DFT results

Hg4STe3 (P3m1) / PBEsol / bulk modulus 44 GPa
TaNi2Si2 (#139) / PBEsol / bulk modulus 218 GPa